{"formula": "C", "sg": "Fd-3m", "case": "Co migration by the interstitial mechanism, path: the lowest for long-range travel, charge +1", "xc": "GGA-PBEsol", "remark": "a rival form or path lies close; the same calculation in r2SCAN missed its lab check", "lowest eigenvalue of the saddle-point elastic dipole tensor relative to the orientation-averaged ground state (positive for lattice expansion) [eV]": -16.5, "second-largest eigenvalue of the migration dipole tensor P_sad − ⟨Pgs⟩, ground state averaged over its orientations, positive sign for dilation [eV]": 11.6, "maximum eigenvalue of the elastic dipole difference P_saddle − ⟨Pgs⟩, with ⟨ ⟩ the average over orientations (positive = expansive) [eV]": 14.2}
{"formula": "hcp Ti", "case": "titanium vacancy diffusion, path: a nearest-neighbour hop in the basal plane", "xc": "RPBE", "remark": "the same calculation in PBEsol missed its lab check", "lowest eigenvalue of the saddle-point elastic dipole tensor relative to the orientation-averaged ground state (positive for lattice expansion) [eV]": -6.2, "second-largest eigenvalue of the migration dipole tensor P_sad − ⟨Pgs⟩, ground state averaged over its orientations, positive sign for dilation [eV]": -1.2, "maximum eigenvalue of the elastic dipole difference P_saddle − ⟨Pgs⟩, with ⟨ ⟩ the average over orientations (positive = expansive) [eV]": 4.4}
{"formula": "alpha-quartz SiO₂", "case": "vanadium diffusing interstitially, path: the lowest for long-range travel along one line, charge +2", "xc": "r2SCAN meta-GGA", "remark": "the supercell may bias an open shell's anisotropy; not checked against measurements", "lowest eigenvalue of the saddle-point elastic dipole tensor relative to the orientation-averaged ground state (positive for lattice expansion) [eV]": -3.9, "second-largest eigenvalue of the migration dipole tensor P_sad − ⟨Pgs⟩, ground state averaged over its orientations, positive sign for dilation [eV]": -0.8, "maximum eigenvalue of the elastic dipole difference P_saddle − ⟨Pgs⟩, with ⟨ ⟩ the average over orientations (positive = expansive) [eV]": 4.2}
{"formula": "4H-SiC", "sg": "P6₃mc", "case": "boron–vacancy pair moving on the silicon sublattice, path: the lowest for long-range travel within one plane, charge 0", "xc": "DD-r2SCAN", "remark": "a rival form or path lies close; the supercell may bias an open shell's anisotropy; not checked against measurements", "lowest eigenvalue of the saddle-point elastic dipole tensor relative to the orientation-averaged ground state (positive for lattice expansion) [eV]": 3.7, "second-largest eigenvalue of the migration dipole tensor P_sad − ⟨Pgs⟩, ground state averaged over its orientations, positive sign for dilation [eV]": 27.8, "maximum eigenvalue of the elastic dipole difference P_saddle − ⟨Pgs⟩, with ⟨ ⟩ the average over orientations (positive = expansive) [eV]": 31.8}
{"formula": "GaAs", "case": "fluorine diffusing interstitially, path: the lowest for long-range travel, charge -1", "xc": "r2SCAN meta-GGA", "remark": "this method missed its lab check", "lowest eigenvalue of the saddle-point elastic dipole tensor relative to the orientation-averaged ground state (positive for lattice expansion) [eV]": -4.8, "second-largest eigenvalue of the migration dipole tensor P_sad − ⟨Pgs⟩, ground state averaged over its orientations, positive sign for dilation [eV]": 3.0, "maximum eigenvalue of the elastic dipole difference P_saddle − ⟨Pgs⟩, with ⟨ ⟩ the average over orientations (positive = expansive) [eV]": 3.0}
{"formula": "cuprite (Cu₂O)", "case": "sodium diffusing interstitially, path: the lowest for long-range travel, charge +1", "xc": "HSE06 hybrid DFT", "remark": "not checked against measurements", "lowest eigenvalue of the saddle-point elastic dipole tensor relative to the orientation-averaged ground state (positive for lattice expansion) [eV]": -0.3, "second-largest eigenvalue of the migration dipole tensor P_sad − ⟨Pgs⟩, ground state averaged over its orientations, positive sign for dilation [eV]": 0.0, "maximum eigenvalue of the elastic dipole difference P_saddle − ⟨Pgs⟩, with ⟨ ⟩ the average over orientations (positive = expansive) [eV]": 3.5}
{"formula": "Si", "case": "nitrogen diffusing interstitially, path: the lowest for long-range travel, charge -1", "xc": "r2SCAN meta-GGA", "remark": "this method missed its lab check", "lowest eigenvalue of the saddle-point elastic dipole tensor relative to the orientation-averaged ground state (positive for lattice expansion) [eV]": -18.3, "second-largest eigenvalue of the migration dipole tensor P_sad − ⟨Pgs⟩, ground state averaged over its orientations, positive sign for dilation [eV]": -4.3, "maximum eigenvalue of the elastic dipole difference P_saddle − ⟨Pgs⟩, with ⟨ ⟩ the average over orientations (positive = expansive) [eV]": 7.6}
{"formula": "polar orthorhombic HfO₂", "sg": "Pca2₁", "case": "indium diffusing interstitially, path: the lowest for long-range travel along one line, charge +1", "xc": "GGA-PBEsol", "remark": "a rival form or path lies close; not checked against measurements", "lowest eigenvalue of the saddle-point elastic dipole tensor relative to the orientation-averaged ground state (positive for lattice expansion) [eV]": -3.5, "second-largest eigenvalue of the migration dipole tensor P_sad − ⟨Pgs⟩, ground state averaged over its orientations, positive sign for dilation [eV]": 3.5, "maximum eigenvalue of the elastic dipole difference P_saddle − ⟨Pgs⟩, with ⟨ ⟩ the average over orientations (positive = expansive) [eV]": 20.2}
{"formula": "Ru", "case": "titanium–vacancy pair moving on the ruthenium sublattice, path: the lowest for long-range travel", "xc": "r2SCAN meta-GGA", "remark": "a rival form or path lies close; the same calculation in PBEsol missed its lab check", "lowest eigenvalue of the saddle-point elastic dipole tensor relative to the orientation-averaged ground state (positive for lattice expansion) [eV]": -0.7, "second-largest eigenvalue of the migration dipole tensor P_sad − ⟨Pgs⟩, ground state averaged over its orientations, positive sign for dilation [eV]": 0.9, "maximum eigenvalue of the elastic dipole difference P_saddle − ⟨Pgs⟩, with ⟨ ⟩ the average over orientations (positive = expansive) [eV]": 11.6}
{"formula": "monoclinic ZrO₂", "sg": "P2₁/c", "case": "chlorine–vacancy pair moving on the oxygen sublattice, path: the lowest for long-range travel within one plane, charge +3", "xc": "GGA-PBEsol", "remark": "a rival form or path lies close; not checked against measurements", "lowest eigenvalue of the saddle-point elastic dipole tensor relative to the orientation-averaged ground state (positive for lattice expansion) [eV]": -15.2, "second-largest eigenvalue of the migration dipole tensor P_sad − ⟨Pgs⟩, ground state averaged over its orientations, positive sign for dilation [eV]": -5.2, "maximum eigenvalue of the elastic dipole difference P_saddle − ⟨Pgs⟩, with ⟨ ⟩ the average over orientations (positive = expansive) [eV]": 9.3}
{"formula": "Ir", "case": "hydrogen diffusing interstitially, path: the lowest for long-range travel", "xc": "GGA-PBEsol", "remark": "this method missed its lab check", "lowest eigenvalue of the saddle-point elastic dipole tensor relative to the orientation-averaged ground state (positive for lattice expansion) [eV]": -1.1, "second-largest eigenvalue of the migration dipole tensor P_sad − ⟨Pgs⟩, ground state averaged over its orientations, positive sign for dilation [eV]": 4.6, "maximum eigenvalue of the elastic dipole difference P_saddle − ⟨Pgs⟩, with ⟨ ⟩ the average over orientations (positive = expansive) [eV]": 4.6}
{"formula": "bixbyite In2O3", "sg": "Ia-3", "case": "Mg migration by the interstitial mechanism, path: the lowest for long-range travel, charge +2", "xc": "GGA-PBEsol", "remark": "not checked against measurements", "lowest eigenvalue of the saddle-point elastic dipole tensor relative to the orientation-averaged ground state (positive for lattice expansion) [eV]": -1.3, "second-largest eigenvalue of the migration dipole tensor P_sad − ⟨Pgs⟩, ground state averaged over its orientations, positive sign for dilation [eV]": 8.8, "maximum eigenvalue of the elastic dipole difference P_saddle − ⟨Pgs⟩, with ⟨ ⟩ the average over orientations (positive = expansive) [eV]": 11.6}
{"formula": "Al", "sg": "Fm-3m", "case": "Mg migration by the vacancy mechanism, path: the lowest for long-range travel, on Al's site, paired with a vacancy of Al", "xc": "GGA-PBEsol", "remark": "a rival form or path lies close; this method missed its lab check", "lowest eigenvalue of the saddle-point elastic dipole tensor relative to the orientation-averaged ground state (positive for lattice expansion) [eV]": -0.2, "second-largest eigenvalue of the migration dipole tensor P_sad − ⟨Pgs⟩, ground state averaged over its orientations, positive sign for dilation [eV]": 0.2, "maximum eigenvalue of the elastic dipole difference P_saddle − ⟨Pgs⟩, with ⟨ ⟩ the average over orientations (positive = expansive) [eV]": 4.9}
{"formula": "orthorhombic Si₂N₂O", "sg": "Cmc2₁", "case": "indium diffusing interstitially, path: the lowest for long-range travel along one line, charge +1", "xc": "HSE06 hybrid DFT", "remark": "not checked against measurements", "lowest eigenvalue of the saddle-point elastic dipole tensor relative to the orientation-averaged ground state (positive for lattice expansion) [eV]": -4.8, "second-largest eigenvalue of the migration dipole tensor P_sad − ⟨Pgs⟩, ground state averaged over its orientations, positive sign for dilation [eV]": 0.0, "maximum eigenvalue of the elastic dipole difference P_saddle − ⟨Pgs⟩, with ⟨ ⟩ the average over orientations (positive = expansive) [eV]": 8.4}
{"formula": "Au", "sg": "Fm-3m", "case": "Au migration by the vacancy mechanism, path: a nearest-neighbour hop", "xc": "RPBE", "remark": "the same calculation in PBEsol missed its lab check", "lowest eigenvalue of the saddle-point elastic dipole tensor relative to the orientation-averaged ground state (positive for lattice expansion) [eV]": 0.9, "second-largest eigenvalue of the migration dipole tensor P_sad − ⟨Pgs⟩, ground state averaged over its orientations, positive sign for dilation [eV]": 1.5, "maximum eigenvalue of the elastic dipole difference P_saddle − ⟨Pgs⟩, with ⟨ ⟩ the average over orientations (positive = expansive) [eV]": 5.0}
{"formula": "rutile GeO₂", "sg": "P4₂/mnm", "case": "fluorine diffusing interstitially, path: the lowest for long-range travel along one line, charge -1", "xc": "GGA-PBEsol", "remark": "a rival form or path lies close; not checked against measurements", "lowest eigenvalue of the saddle-point elastic dipole tensor relative to the orientation-averaged ground state (positive for lattice expansion) [eV]": -1.3, "second-largest eigenvalue of the migration dipole tensor P_sad − ⟨Pgs⟩, ground state averaged over its orientations, positive sign for dilation [eV]": 1.9, "maximum eigenvalue of the elastic dipole difference P_saddle − ⟨Pgs⟩, with ⟨ ⟩ the average over orientations (positive = expansive) [eV]": 4.6}
{"formula": "Cu", "case": "aluminum–vacancy pair moving on the copper sublattice, path: the lowest for long-range travel", "xc": "RPBE", "remark": "a rival form or path lies close; the same calculation in PBEsol missed its lab check", "lowest eigenvalue of the saddle-point elastic dipole tensor relative to the orientation-averaged ground state (positive for lattice expansion) [eV]": -0.7, "second-largest eigenvalue of the migration dipole tensor P_sad − ⟨Pgs⟩, ground state averaged over its orientations, positive sign for dilation [eV]": -0.1, "maximum eigenvalue of the elastic dipole difference P_saddle − ⟨Pgs⟩, with ⟨ ⟩ the average over orientations (positive = expansive) [eV]": 5.1}
{"formula": "Ag", "sg": "Fm-3m", "case": "Au migration by the vacancy mechanism, path: the lowest for long-range travel, on Ag's site, paired with a vacancy of Ag", "xc": "RPBE", "remark": "a rival form or path lies close; the same calculation in PBEsol missed its lab check", "lowest eigenvalue of the saddle-point elastic dipole tensor relative to the orientation-averaged ground state (positive for lattice expansion) [eV]": 0.3, "second-largest eigenvalue of the migration dipole tensor P_sad − ⟨Pgs⟩, ground state averaged over its orientations, positive sign for dilation [eV]": 0.7, "maximum eigenvalue of the elastic dipole difference P_saddle − ⟨Pgs⟩, with ⟨ ⟩ the average over orientations (positive = expansive) [eV]": 5.0}
{"formula": "Nb", "case": "gallium–vacancy pair moving on the niobium sublattice, path: the lowest for long-range travel", "xc": "r2SCAN meta-GGA", "remark": "an unconfirmed saddle; the same calculation in PBEsol missed its lab check", "lowest eigenvalue of the saddle-point elastic dipole tensor relative to the orientation-averaged ground state (positive for lattice expansion) [eV]": -1.5, "second-largest eigenvalue of the migration dipole tensor P_sad − ⟨Pgs⟩, ground state averaged over its orientations, positive sign for dilation [eV]": 3.6, "maximum eigenvalue of the elastic dipole difference P_saddle − ⟨Pgs⟩, with ⟨ ⟩ the average over orientations (positive = expansive) [eV]": 3.6}
{"formula": "ZnO", "case": "beryllium diffusing interstitially, path: the lowest for long-range travel within one plane, charge +2", "xc": "HSE06 hybrid DFT", "remark": "not checked against measurements", "lowest eigenvalue of the saddle-point elastic dipole tensor relative to the orientation-averaged ground state (positive for lattice expansion) [eV]": -6.1, "second-largest eigenvalue of the migration dipole tensor P_sad − ⟨Pgs⟩, ground state averaged over its orientations, positive sign for dilation [eV]": -1.3, "maximum eigenvalue of the elastic dipole difference P_saddle − ⟨Pgs⟩, with ⟨ ⟩ the average over orientations (positive = expansive) [eV]": -0.5}
{"formula": "Mo", "case": "platinum–vacancy pair moving on the molybdenum sublattice, path: the lowest for long-range travel", "xc": "r2SCAN meta-GGA", "remark": "a rival form or path lies close; the same calculation in PBEsol missed its lab check", "lowest eigenvalue of the saddle-point elastic dipole tensor relative to the orientation-averaged ground state (positive for lattice expansion) [eV]": -3.2, "second-largest eigenvalue of the migration dipole tensor P_sad − ⟨Pgs⟩, ground state averaged over its orientations, positive sign for dilation [eV]": 0.8, "maximum eigenvalue of the elastic dipole difference P_saddle − ⟨Pgs⟩, with ⟨ ⟩ the average over orientations (positive = expansive) [eV]": 4.9}
{"formula": "α-Al2O3", "sg": "R-3c", "case": "Ag migration by the interstitial mechanism, path: the lowest for long-range travel within one plane, charge +1", "xc": "GGA-PBEsol", "remark": "a rival form or path lies close; not checked against measurements", "lowest eigenvalue of the saddle-point elastic dipole tensor relative to the orientation-averaged ground state (positive for lattice expansion) [eV]": -6.3, "second-largest eigenvalue of the migration dipole tensor P_sad − ⟨Pgs⟩, ground state averaged over its orientations, positive sign for dilation [eV]": -2.9, "maximum eigenvalue of the elastic dipole difference P_saddle − ⟨Pgs⟩, with ⟨ ⟩ the average over orientations (positive = expansive) [eV]": 8.8}
{"formula": "anatase TiO₂", "case": "nitrogen diffusing interstitially, path: the lowest for long-range travel, charge +3", "xc": "r2SCAN meta-GGA", "remark": "not checked against measurements", "lowest eigenvalue of the saddle-point elastic dipole tensor relative to the orientation-averaged ground state (positive for lattice expansion) [eV]": -6.3, "second-largest eigenvalue of the migration dipole tensor P_sad − ⟨Pgs⟩, ground state averaged over its orientations, positive sign for dilation [eV]": 0.2, "maximum eigenvalue of the elastic dipole difference P_saddle − ⟨Pgs⟩, with ⟨ ⟩ the average over orientations (positive = expansive) [eV]": 6.0}
{"formula": "monoclinic InGaZnO₄", "sg": "P2/m", "case": "calcium diffusing interstitially, with its cations ordered, path: the lowest for long-range travel along one line, charge +2", "xc": "HSE06 hybrid DFT", "remark": "a rival form or path lies close; not checked against measurements", "lowest eigenvalue of the saddle-point elastic dipole tensor relative to the orientation-averaged ground state (positive for lattice expansion) [eV]": -1.0, "second-largest eigenvalue of the migration dipole tensor P_sad − ⟨Pgs⟩, ground state averaged over its orientations, positive sign for dilation [eV]": 0.8, "maximum eigenvalue of the elastic dipole difference P_saddle − ⟨Pgs⟩, with ⟨ ⟩ the average over orientations (positive = expansive) [eV]": 1.8}